Computed values

optB88-vdW//r2SCAN+rVV10 predicts that the reaction O-H* + Y(MeCp)3 → O-Y(MeCp)2* + MeCpH (Y(MeCp)3 = tris(methylcyclopentadienyl)yttrium) at a full inhibitor layer of butanethiol (bound by BuSH + OH* → C4H9S* + H2O; 3.3 per nm²) on a-HfO2 with a surface OH coverage of 6.7 per nm² (1.19 nm² cell) (remark: not checked against measurements; a spectator ligand has slipped on or left its metal; a surface atom is drawn up, over an unknown barrier; an unconfirmed saddle; one patch of a glass that a learned potential made) has a TS energy relative to separated reactants of 0.79 eV and a ΔE‡ shift of the TS level by the inhibitor (inhibited − uninhibited, best site on each) of 1.93 eV.